TlMn2S4 (P2/m) | DFT-r2SCAN | density: 4.63 g/cm³ | energy above competing phases: 4 meV/atom | cohesive energy: 3.66 eV/atom | states at Fermi level: 0.40 per eV per atom
SrSnGeO5 (P-1) | DFT-r2SCAN | density: 5.50 g/cm³ | energy above competing phases: -21 meV/atom | cohesive energy: 5.15 eV/atom
K2Zr2O5 (Pnna) | r²SCAN+rVV10 | density: 4.16 g/cm³ | energy above competing phases: 16 meV/atom | cohesive energy: 6.23 eV/atom [measured: density 4.08 g/cm³ (β, single crystal, X-ray density)]
Ti3Mn (Immm) | DFT-r2SCAN | density: 5.44 g/cm³ | energy above competing phases: 2 meV/atom | cohesive energy: 4.38 eV/atom | states at Fermi level: 0.66 per eV per atom
rock salt YS | r²SCAN+rVV10 | density: 4.81 g/cm³ | energy above competing phases: -35 meV/atom | cohesive energy: 6.02 eV/atom | states at Fermi level: 0.44 per eV per atom [measured: density 4.92 g/cm³ (cubic)]
inverse spinel MgIn2S4 (Imma) | DFT-r2SCAN | density: 4.07 g/cm³ | energy above competing phases: -7 meV/atom | cohesive energy: 3.66 eV/atom [measured: MgIn2S4 (spinel, Fd-3m): density 4.132 g/cm³ (X-ray density)]
Sc7Ge2Te2 (Imm2) | DFT-r2SCAN | density: 4.81 g/cm³ | energy above competing phases: 41 meV/atom | cohesive energy: 4.59 eV/atom | states at Fermi level: 0.57 per eV per atom
Y3AlS6 (Cmc2_1) | DFT-r2SCAN | density: 3.53 g/cm³ | energy above competing phases: -9 meV/atom | cohesive energy: 5.50 eV/atom
Mg5Te4S (I-4) | r²SCAN+rVV10 | density: 3.57 g/cm³ | energy above competing phases: 28 meV/atom | cohesive energy: 3.35 eV/atom
Mn2Pd5Zn (Pbam) | DFT-r2SCAN | density: 10.03 g/cm³ | energy above competing phases: -11 meV/atom | cohesive energy: 4.05 eV/atom | states at Fermi level: 0.24 per eV per atom
hexagonal InGaO3 (P6_3/mmc) | r²SCAN+rVV10 | density: 6.76 g/cm³ | energy above competing phases: -6 meV/atom | cohesive energy: 4.88 eV/atom
CoBe4 (I4/m) | OFR2 | density: 3.87 g/cm³ | states at Fermi level: 0.26 per eV per atom
NiAuSb2 (P-3m1) | DFT-r2SCAN | density: 10.18 g/cm³ | energy above competing phases: 12 meV/atom | cohesive energy: 3.43 eV/atom | states at Fermi level: 0.40 per eV per atom
YPd2Ga (Pnma) | DFT-r2SCAN | density: 8.47 g/cm³ | energy above competing phases: -14 meV/atom | cohesive energy: 4.71 eV/atom | states at Fermi level: 0.57 per eV per atom
Nb6Co16Ge7 (Fm-3m) | DFT-r2SCAN | density: 9.09 g/cm³ | energy above competing phases: 111 meV/atom | cohesive energy: 5.09 eV/atom | states at Fermi level: 0.44 per eV per atom
YScV2O8 (I-4m2) | r²SCAN+U | density: 4.02 g/cm³ | energy above competing phases: 17 meV/atom
ScMo2O6 (P4_2/mnm), spin-paired calculation | DFT-r2SCAN | density: 5.45 g/cm³ | cohesive energy: 6.10 eV/atom | states at Fermi level: 0.286 per eV per atom
Mg2Te3O8 (C2/c) | DFT-r2SCAN | density: 4.92 g/cm³ | energy above competing phases: -28 meV/atom | cohesive energy: 4.28 eV/atom
Al4SiC4 (Pnma) | DFT-r2SCAN | density: 3.04 g/cm³ | energy above competing phases: 32 meV/atom | cohesive energy: 5.70 eV/atom [measured: Al4SiC4 (hexagonal, P63mc): density 3.03 g/cm³]
La2SnTe (R-3m) | DFT-r2SCAN | density: 6.11 g/cm³ | energy above competing phases: 12 meV/atom | cohesive energy: 4.77 eV/atom | states at Fermi level: 0.15 per eV per atom
Bi (Im-3m) | r²SCAN+rVV10 | density: 11.36 g/cm³ | energy above competing phases: 187 meV/atom | cohesive energy: 2.36 eV/atom | states at Fermi level: 0.62 per eV per atom [measured: Bi (R-3m): density 9.808 g/cm³ (298 K), cohesive energy 2.17 eV per atom (heat of sublimation)]
Sc4GeSe3 (C2/m) | DFT-r2SCAN | density: 4.93 g/cm³ | energy above competing phases: 0 meV/atom | cohesive energy: 5.11 eV/atom | states at Fermi level: 0.41 per eV per atom
As2S5 (Fdd2) | DFT-r2SCAN | density: 2.43 g/cm³ | energy above competing phases: 47 meV/atom | cohesive energy: 3.00 eV/atom
double perovskite Cs2NaBiCl6 | DFT-r2SCAN | density: 3.66 g/cm³ | energy above competing phases: -11 meV/atom | cohesive energy: 3.13 eV/atom
Sc3MnNi8 (R3m) | DFT-r2SCAN | density: 6.99 g/cm³ | energy above competing phases: 0 meV/atom | cohesive energy: 4.81 eV/atom | states at Fermi level: 0.61 per eV per atom
Ga2GeSe (I-42d) | r²SCAN+rVV10 | density: 5.15 g/cm³ | energy above competing phases: -2 meV/atom | cohesive energy: 3.54 eV/atom
NiSi (Pmmn) | DFT-r2SCAN | density: 6.37 g/cm³ | energy above competing phases: 61 meV/atom | cohesive energy: 5.07 eV/atom | states at Fermi level: 0.25 per eV per atom [measured: NiSi (Pnma): density 5.93 g/cm³]
Nb2VRu5B2 (P4/mbm) | DFT-r2SCAN | density: 9.96 g/cm³ | cohesive energy: 6.69 eV/atom | states at Fermi level: 0.225 per eV per atom
Ag2MgGeTe4 (I-4) | r²SCAN+rVV10 | density: 5.43 g/cm³ | energy above competing phases: 23 meV/atom | cohesive energy: 3.05 eV/atom
rock salt SnAs (Fm-3m) | DFT-r2SCAN | density: 6.76 g/cm³ | energy above competing phases: 29 meV/atom | states at Fermi level: 0.31 per eV per atom
NaCrF4 (P2_1/c) | r²SCAN+U | density: 3.37 g/cm³ | energy above competing phases: -8 meV/atom
Cd2ZnSe2S (Imm2) | DFT-r2SCAN | density: 5.23 g/cm³ | energy above competing phases: 38 meV/atom | cohesive energy: 2.74 eV/atom